the gas-phase reaction BCl3(PH3) → BCl3 + PH3 was studied in ωB97M-V//PBE0-D3(BJ) (remark: this method missed its lab check), where its bond dissociation enthalpy at 298 K equals 19.5 kJ/mol, its Gibbs energy of reaction at 298 K and 1 bar equals -24 kJ/mol, its Gibbs energy of reaction at 500 K and 1 bar equals -54 kJ/mol and its Gibbs energy of reaction at 700 K and 1 bar equals -82 kJ/mol.